Simulation summary

When Cs2LiTlCl6 [Fm-3m, #225] is calculated with DFT (PBEsol), the computed band gap is 1.60 eV.
When MgCd5 [P-62m] is calculated with r2SCAN meta-GGA, the computed band gap is 0.00 eV.
We ran HSE06 hybrid DFT on NaAuBaTeSe [P2] and found that its computed band gap is 2.70 eV.
We ran HSE06 hybrid DFT on CaPbSe2 [P4/mmm] and found that its computed band gap is 1.10 eV.
When Zr2Pt2GaSb [I-42d, #122] (+2.4% axial strain along [110] at fixed cross-section) is calculated with HSE06 hybrid DFT, the computed band gap is 1.27 eV.
When TlTeS [P1] (+2.25% biaxial strain in the (001) plane) is calculated with HSE06 hybrid DFT, the computed band gap is 1.68 eV.
We ran rev-vdW-DF2 on Ag3Cu [P4/mmm] and found that its computed band gap is 0.00 eV.
We ran HSE03 on Ti2CuAg3 [P-6m2] (+1.5% biaxial strain in the (11-20) plane, other dimensions held) and found that its computed band gap is 0.00 eV.
When Ca3CdO4 [Pmmm, #47] (-0.5% equibiaxial strain in (001)) is calculated with HSE06 hybrid DFT, the computed band gap is 3.70 eV.
When BaSrSc2Se6 [Cm, #8] (lattice fixed to that of BaSrSc2Te6) is calculated with Hartree-Fock, the computed band gap is 8.75 eV.
We ran HSE06 hybrid DFT on 2H-AlN (-0.8% equibiaxial strain in (11-20)) and found that its computed band gap is 5.70 eV. In experiments on unstrained AlN (wurtzite, P63mc), the band gap is 6.2 eV (300 K, direct).
We ran HSE06 hybrid DFT on ZnPb3S2Se2 [Pmm2] and found that its computed band gap is 0.59 eV.
When IrCoCu2Al4 [Cmm2, #35] is calculated with HSE06 hybrid DFT, the computed band gap is 0.00 eV.
We ran SCAN on TaNbInC [P-3m1, #164] and found that its computed band gap is 0.00 eV.
When WNbO4 [Imm2, #44] is calculated with HSE06 hybrid DFT, the computed band gap is 0.00 eV.
We ran TM on V3WSi2 [Fmm2] and found that its computed band gap is 0.00 eV.
When NaCdP [F-43m, #216] (lattice fixed to that of NaCdAs) is calculated with AM05, the computed band gap is 0.00 eV.
When BaCrNiAs2 [I-4m2, #119] (under 16 GPa) is calculated with HSE06 hybrid DFT (remark: doubtful), the computed band gap is 0.00 eV.
When AlVO4 [P2/c, #13] is calculated with AM05, the computed band gap is 1.47 eV.
When CdHgSn2S2 [Pm, #6] is calculated with WC, the computed band gap is 0.00 eV.
We ran rev-vdW-DF2 on YGaCO [R-3m, #166] (uniaxial strain ε = -1.5% along [1-100]) and found that its computed band gap is 0.77 eV.
We ran HSE06 hybrid DFT on NiAsS4 [C2/m, #12] and found that its computed band gap is 0.00 eV.
When InMoO4F [C2/m] (-1.5% uniaxial strain along [001]) is calculated with DD-r2SCANH, the computed band gap is 7.39 eV.
We ran HSE06 hybrid DFT on ordered Hg0.5Mg0.5S [P3m1, #156] and found that its computed band gap is 1.80 eV.
We ran HSE06 hybrid DFT on ScZnAlO4 [R3m, #160] (uniaxial strain ε = +1.2% along [0001]) and found that its computed band gap is 4.99 eV.
When Ni2AuAl [P4/mmm] is calculated with HISS, the computed band gap is 0.00 eV.
When LaAgMg3In2 [P-4m2, #115] is calculated with DFT (PBEsol), the computed band gap is 0.00 eV.
We ran rSCAN on KTlGeCl5Br [Imm2] and found that its computed band gap is 1.83 eV.
When La2AlSi2 [Immm, #71] (lattice fixed to that of La2InSi2) is calculated with DFT (PBEsol), the computed band gap is 0.00 eV.
We ran HSE06 hybrid DFT on LaAgMo2O8 [I-4] (at 15 GPa) and found that its computed band gap is 3.36 eV.
When CaAsH [P21/m] (on the lattice of SrAsH) is calculated with rSCAN, the computed band gap is 1.08 eV.
When SrYSi [P4/nmm, #129] is calculated with HISS+SOC, the computed band gap is 0.00 eV.